Calculations on a surface Cu atom (bonded to 9 Cu, and to C of the adsorbate; 0.1 Å above the adsorbate-free surface's top heavy atom; one of 3 alike) beside the adsorbed product of the step AlMe2(OiPr) → AlMe(OiPr)* + Me* on adsorbate-free Cu(111) (coverage 1.14 per nm²) with r²SCAN ΔSCF on r²SCAN+rVV10 geometries (remark: its lab check passed, but had no case like this; the product may have lower forms) yield a BE(Cu 2p3/2) relative to the Fermi edge with single-line experimental calibration of 932.62 eV, a Cu 2p3/2 relative binding energy (substrate line set to zero) of -0.18 eV, an initial-state part of BE(Cu 2p3/2) − BE(substrate Cu 2p3/2) of -0.19 eV and a final-state relaxation term in BE(Cu 2p3/2) − BE(substrate Cu 2p3/2) of 0.01 eV.